Computed values

compound; space group; system; functional; 3rd-order/2nd-order force ratio in percent for thermal displacements with classical statistics; % of heat-carrying phonon scattering from 4ph processes; percentage of lattice thermal conductivity from wave-like tunnelling
InCrCl₆ (indium chromium chloride); C2, no. 5; 600 K; r2SCAN+U+rVV10; 26; 19; 9
Gd₂OSeF₂; P6₃/m, no. 176; 600 K; DFT-r2SCAN; 22; 9; 23